Calculated properties

## a free-standing (101) film of 8 cation layers cut from non-polar orthorhombic (Pbcn) Hf0.5Zr0.5O2, indexed on a 4.9 × 5.7 × 5.2 Å cell, Hf and Zr in alternate planes, bare
HSE06 on r2SCAN+rVV10 geometries results
remark: not checked against measurements; it may have no barrier to the lower form; only metastable; the k-mesh can miss a band edge
surface ionization potential on the side where the vacuum level lies lower: 7.53 eV
electron affinity (EA) at the higher-vacuum-level face: 2.15 eV
calculated band-gap energy (counting any surface states): 5.44 eV